DFT results

* zinc molybdate (ZnMoO4) (#13), point defect Cu_Zn, substitution level 1/4: PBEsol+U net spin moment of the cell 0.999 μB, largest spin moment on one atom 0.736 μB
* CdZnSeTe (#24), point defect Bi_Se (site 2 of 2), substitution level 1/8: r2SCAN+D4 (remark: doubtful) substitution energy 2.43 eV
* zinc selenite (ZnSeO3) (#62), point defect P_O (1-fold site), 4.17% P substitution: HSE06 (remark: doubtful) calculated widest gap near the Fermi level 1.838 eV
* Y3Fe2B2N3(100) surface (#139), film thickness 3.4 Å: LDA density of states within about 0.2 eV of the Fermi level 0.490 states/eV per atom, largest spin moment on one atom 2.015 μB
* CsRbLi2Br4 (Imm2): HSE06 calculated band gap 5.36 eV
* Ge2Si3 (#119), point defect V_Ge⁰ (next to 2 Ge and 2 Si), supercell size: 50 atoms: HSE06 calculated gap between filled and empty levels 0.059 eV
* HfCuGaAl (#47), point defect Zn_Ga, substitution level 1/8: N12 (remark: doubtful: it includes the strain energy of another functional's geometry) substitution energy 0.77 eV
* W4MnCr7Ge2Si2 (#42): MACE-MPA-0 (machine-learned potential) shear modulus (Hill average) 81.28 GPa, Young's modulus (Hill average) 210.0 GPa, highest zone-centre vibration of the computed cell 269.3 cm⁻¹, energy of mixing from W2Mn4GeSi and W2Cr4GeSi in the P4/mmm structure -2.095 meV/atom, Poisson's ratio (Hill average) 0.292, longitudinal speed of sound in a polycrystal 5.080 km/s
* Fe5CoGe6 (#10), point defect V_Ge⁰ (next to 2 Co and 4 Fe), 24-atom supercell, referenced to the pure elements: PET-OMat-S (machine-learned potential) defect formation energy 1.96 eV
* CrMn3Te8 (R-3m): rVV10 lowest optical phonon at the zone centre (negative if imaginary) 67.66 cm⁻¹
* Pb4STe2Se (I4/mmm): GFN1-xTB (tight binding) volume 27.5 Å³ per atom
* Pd5Au2Sb (#139): GGA-PBEsol (remark: without LO-TO splitting) top optical phonon 207 cm⁻¹